First-principles data

A Cl atom (bonded to Si; one of 2 alike) of intact adsorbed SiCl2 on bare NiAl(110) (coverage 1.08 per nm²) was studied in RPBE ΔSCF on r²SCAN+rVV10 geometries (remark: not checked against measurements), where its ΔEB(Cl 2p3/2) relative to Si-bonded Cl in SiCl₂ gas with the surface's pre-adsorption work function added equals -2.52 eV.